Ca$_2$Mn$_2$Rh$_2$AsP$_3$ (#5) / r2SCAN / average distance from P to its 5 nearest neighbors 2.368 Å / average distance from As to its 5 nearest neighbors 2.450 Å